Computed values

We ran r2SCAN+rVV10 on Na2HfGeO5 (space group Cmc21) and found that its ρ_calc is 5.37 g/cm³ and its cohesive energy E_c is 5.62 eV per atom.
When CaAg2O4 (space group I41/a) is calculated with r²SCAN, the ρ_calc is 5.99 g/cm³, the E_hull (compound itself excluded from the hull) is -61 meV atom⁻¹ and the cohesive energy E_c is 3.85 eV per atom.
We ran r2SCAN+U on La3Fe5O12 (space group Ia-3d) and found that its ρ_calc is 5.66 g/cm³ and its E_hull (compound itself excluded from the hull) is 17 meV atom⁻¹.
When NaBa3SiS3 (space group I-43m) is calculated with r²SCAN, the ρ_calc is 3.72 g/cm³, the E_hull (compound itself excluded from the hull) is 54 meV atom⁻¹ and the cohesive energy E_c is 4.38 eV per atom.
When Co2IrPt2 (space group R-3m) is calculated with r²SCAN, the ρ_calc is 17.10 g/cm³, the E_hull (compound itself excluded from the hull) is 76 meV atom⁻¹, the cohesive energy E_c is 5.62 eV per atom and the DOS at E_F is 0.91 per eV per atom.
When Cd3Zn4Al4Se12 (space group P1) is calculated with r²SCAN, the ρ_calc is 4.73 g/cm³, the E_hull (compound itself excluded from the hull) is 27 meV atom⁻¹ and the cohesive energy E_c is 3.20 eV per atom.
We ran r²SCAN on SbClF2 (space group Ama2) and found that its ρ_calc is 3.71 g/cm³, its E_hull (compound itself excluded from the hull) is 25 meV atom⁻¹ and its cohesive energy E_c is 3.38 eV per atom.
When Pt (platinum) (space group Pm-3n) is calculated with r²SCAN, the ρ_calc is 20.44 g/cm³, the E_hull (compound itself excluded from the hull) is 274 meV atom⁻¹, the cohesive energy E_c is 5.41 eV per atom and the DOS at E_F is 1.72 per eV per atom. When Pt (Fm-3m) is measured, the cohesive energy is 5.84 eV per atom (0 K). When Pt (fc cubic, Fm-3m) is measured, the density is 21.5 g/cm³ (293 K).
When Sr2V2AsO3 (space group P2/c) is calculated with r²SCAN, the ρ_calc is 5.40 g/cm³, the E_hull (compound itself excluded from the hull) is -25 meV atom⁻¹, the cohesive energy E_c is 5.35 eV per atom and the DOS at E_F is 0.20 per eV per atom.
We ran r2SCAN+rVV10 on Cs2WO(O2)F4 (space group Cmc21) and found that its ρ_calc is 5.06 g/cm³ and its cohesive energy E_c is 4.79 eV per atom.
When N2O (nitrous oxide) (space group Pnma) is calculated with optB86b-vdW, the ρ_calc is 1.56 g/cm³ and the E_hull (compound itself excluded from the hull) is 189 meV atom⁻¹. Experiment gives N2O (solid, Pa-3) a density of 1.605 g/cm³ (78 K).
We ran r²SCAN on Ba3Ti2O7 (space group I4/mmm) (no spin) and found that its ρ_calc is 6.01 g/cm³ and its cohesive energy E_c is 6.26 eV per atom.
We ran GGA-PBEsol on LaSi (lanthanum monosilicide) (space group Cmcm) and found that its ρ_calc is 5.61 g/cm³, its E_hull (compound itself excluded from the hull) is 15 meV atom⁻¹ and its DOS at E_F is 0.80 per eV per atom. In experiments on LaSi (Pnma), the density is 5.43 g/cm³ (X-ray).
When Ir2Si3S3 (space group R-3) is calculated with r²SCAN, the ρ_calc is 6.88 g/cm³, the E_hull (compound itself excluded from the hull) is 2 meV atom⁻¹ and the cohesive energy E_c is 5.37 eV per atom.
We ran r²SCAN on AlVN2 (space group P63/mmc) and found that its ρ_calc is 5.30 g/cm³, its E_hull (compound itself excluded from the hull) is 127 meV atom⁻¹ and its cohesive energy E_c is 5.83 eV per atom.
When LaNd2Ir (space group Pnma) is calculated with r²SCAN, the ρ_calc is 8.40 g/cm³, the E_hull (compound itself excluded from the hull) is -4 meV atom⁻¹ and the DOS at E_F is 0.97 per eV per atom.
We ran r²SCAN on Mg2AlGe2P5 (space group P21) and found that its ρ_calc is 2.86 g/cm³, its E_hull (compound itself excluded from the hull) is 12 meV atom⁻¹ and its cohesive energy E_c is 3.63 eV per atom.
When Mn5Ge4O18 (space group C2/m) is calculated with r²SCAN, the ρ_calc is 4.44 g/cm³, the E_hull (compound itself excluded from the hull) is 48 meV atom⁻¹ and the cohesive energy E_c is 4.94 eV per atom.
We ran r2SCAN+rVV10 on HfGe2MoTe3O2F16 (space group C2) and found that its ρ_calc is 4.95 g/cm³, its E_hull (compound itself excluded from the hull) is 35 meV atom⁻¹ and its cohesive energy E_c is 4.47 eV per atom.
We ran r²SCAN on Ba2HfSe4 (space group P42/ncm) and found that its ρ_calc is 5.83 g/cm³, its E_hull (compound itself excluded from the hull) is 29 meV atom⁻¹ and its cohesive energy E_c is 4.99 eV per atom.
When V12WN3 (space group P-1) is calculated with r²SCAN, the ρ_calc is 7.25 g/cm³, the E_hull (compound itself excluded from the hull) is 16 meV atom⁻¹, the cohesive energy E_c is 5.52 eV per atom and the DOS at E_F is 0.58 per eV per atom.
We ran r²SCAN on Ni2Ir11HgSn12Bi2 (space group R-3m) and found that its ρ_calc is 12.62 g/cm³, its cohesive energy E_c is 4.90 eV per atom and its DOS at E_F is 0.399 per eV per atom.
When NaLiCdSiSe4 (space group Pc) is calculated with r2SCAN+rVV10, the ρ_calc is 3.93 g/cm³, the E_hull (compound itself excluded from the hull) is 34 meV atom⁻¹ and the cohesive energy E_c is 3.37 eV per atom.
When Y2CuO4 (space group Cmce) is calculated with r2SCAN+U+rVV10, the ρ_calc is 5.83 g/cm³ and the E_hull (compound itself excluded from the hull) is 11 meV atom⁻¹.